Simulation summary

We ran r2SCAN+rVV10 on Rh_Bi in rhombohedral Bi2Se3 and found that its shortest Rh–Se separation, defect charge 0 is 2.52 Å and its magnitude of the Rh displacement from its lattice site for defect charge 0 is 0.33 Å.